Computed values

## amorphous SiO2 with 4.1 OH per nm², WF6 adsorbed on a full inhibitor layer of (dimethylamino)trimethylsilane (bound by SiMe3(NMe2) + H* → SiC3H9* + C2H7N; 2.8 per nm²), less one molecule per cell,, 1.45 nm² cell
r2SCAN+rVV10 results
remark: not checked against measurements; one patch of a glass that a learned potential made; the slab has a lower form
molecular ΔE<sub>ads</sub> (negative for binding): -0.41 eV

## amorphous Si3N4 with 4.3 NH2 and 4.3 NH per nm², iodoethane adsorbed, 1.16 nm² cell
ωB97M-V//r2SCAN+rVV10 results
remark: not checked against measurements; one patch of a glass that a learned potential made; the slab has a lower form
molecular ΔE<sub>ads</sub> (negative for binding): -0.62 eV